monoclinic Ba2Cu2Cd2O5 [C2/m, #12] | r²SCAN | theoretical lowest direct bandgap 0.897 eV
monoclinic ZnAl2GeN4 [Pm, #6] | PBEsol | theoretical lowest direct bandgap 1.519 eV
orthorhombic TaNbBiO7F [Amm2, #38] | HSE06 | theoretical lowest direct bandgap 1.449 eV
tetragonal HfOSe [P4/nmm, #129], -0.75% equibiaxial strain in (110) | HSE06 | theoretical lowest direct bandgap 1.566 eV | strain energy per atom 1.677 meV atom⁻¹ | avg. in-plane stress (+ = tension) -2.380 GPa